Computed values

Calculations on the aqueous oxidation of the Si-As bond of SiH2(OH)-AsH2 (a cluster model of arsenic-doped silicon) by H2O2 with HCl (stepwise oxidation by 1 molar preassociated etchant with 3 added explicit waters) with ωB97M-V/SMD//B3LYP-D4 (remark: this method missed its lab check) yield an electronic energy of the reactant complex relative to the separated reactants of -36.0 kJ/mol, an electronic energy of the first intermediate relative to the separated reactants (adduct) of -5.2 kJ/mol, an electronic energy of the second transition state relative to the separated reactants (H transfer) of -0.1 kJ/mol, an electronic energy of the second intermediate relative to the separated reactants (adduct) of -9.5 kJ/mol, an electronic energy of the third transition state relative to the separated reactants (As-O forms, Si-As breaks, O-O breaks and H transfer) of 37.7 kJ/mol and an electronic energy of the product complex relative to the separated reactants of -437.1 kJ/mol.
Calculations on the aqueous cleavage of the Ge-Ge bond of GeH2-Ge on an edge of a ten-atom cage cut from germanium and capped with H, as on a (100) face (a cluster model of germanium) by HF2⁻ (reactants plus 3 explicit H2O, etchant conc. 1 M, direct non-adduct route) with ωB97M-V/SMD//B3LYP-D4 (remark: this method missed its lab check) yield an electronic energy of the reactant complex relative to the separated reactants of -31.2 kJ/mol, an electronic energy of the intermediate relative to the separated reactants (with the bond broken and a new group on the center) of 74.3 kJ/mol, an electronic energy of the second transition state relative to the separated reactants (H transfer) of 87.9 kJ/mol and an electronic energy of the product complex relative to the separated reactants of -11.3 kJ/mol.
With ωB97M-V/SMD//B3LYP-D4, we obtain for the WO₂(OH)-NHWO₂OH + HF reaction in water (W–N cleavage, cluster model of an oxidized W nitride surface) (pathway with the entering group first bound to the metal, at 1 M etchant with 3 more explicit waters) (remark: this method missed its lab check; includes the metal's uptake of water; the metal may hold too few waters; forms with a further bridge, which can be much lower, were left out) an electronic energy of the reactant complex relative to the separated reactants of -118.0 kJ/mol, an electronic energy of the first transition state relative to the separated reactants (W-F forms) of -100.2 kJ/mol, an electronic energy of the intermediate relative to the separated reactants (with the bond whole and a new group other than water on the metal) of -102.2 kJ/mol, an electronic energy of the second transition state relative to the separated reactants (W-N breaks and H transfer) of -98.4 kJ/mol and an electronic energy of the product complex relative to the separated reactants of -198.8 kJ/mol.
With ωB97M-V/SMD//B3LYP-D4, we obtain for the aqueous cleavage of the Si-Si bond of SiF3-SiH2CH3 (a cluster model of carbon-doped silicon) by water (pure water, 3 explicit water molecules added, via the associative pathway) (remark: this method missed its lab check) an electronic energy of the reactant complex relative to the separated reactants of -24.7 kJ/mol, an electronic energy of the first transition state relative to the separated reactants (Si-O forms) of -20.8 kJ/mol, an electronic energy of the first intermediate relative to the separated reactants (adduct) of -26.2 kJ/mol, an electronic energy of the second transition state relative to the separated reactants (Si-O forms) of -7.0 kJ/mol, an electronic energy of the second intermediate relative to the separated reactants (adduct) of -17.3 kJ/mol and an electronic energy of the third transition state relative to the separated reactants (Si-Si breaks and H transfer) of 88.6 kJ/mol.